First-principles data

## Mg3PtPd2Zn3 (P-62m), neutral O interstitial, 27-atom cell, from the pure elements
hybrid DFT (HSE06) results
remark: doubtful: it includes the strain energy of another functional's geometry
defect formation energy: -1.90 eV

## Ti8C3N4 (C2/m), neutral Ti vacancy (next to 3 C and 2 N), 30-atom cell, from the pure elements
PET-OMAD-S (machine-learned potential) results
defect formation energy: 5.71 eV

## Nb14PtSn (Cmmm), neutral Sn-on-Nb antisite (site 5 of 6), 32-atom cell
HSEsol results
density of states N(E) averaged over approximately E_F ± 0.4 eV: 0.728 states/eV per atom

## orthorhombic Zn2CdTe3 (Cmc21, no. 36), neutral zinc vacancy, cell size N_atoms = 36
hybrid DFT (HSE06) results
calculated largest eigenvalue gap in the neighborhood of the Fermi level: 1.898 eV
calculated energy gap between occupied and unoccupied states: 0.000 eV

## Zr2TiS6, neutral zirconium vacancy in a sheet, cell size N_atoms = 27
HISS results
calculated largest eigenvalue gap in the neighborhood of the Fermi level: 2.229 eV
calculated energy gap between occupied and unoccupied states: 2.229 eV

## trilayer nickelate La-438, substitutional silver impurity at the nickel site (site 1 of 2), 1 out of 6
DFT (r2SCAN) results
maximum spin magnetic moment on a single atom: 0.833 Bohr magnetons

## cubic molybdenum (Pm-3n, no. 223), (001) surface plane, t_film = 10.6 Å
PET-MAD-S 1.6 (machine-learned potential) results
surface formation energy: 2.95 J/m²
experiment: Mo (Im-3m): mean surface energy = 1.96 J/m² (at melting point)

## HfSiC2 (Pmc21), (010) surface, 18.6 Å film
DFT (LDA) results
EA: 3.80 eV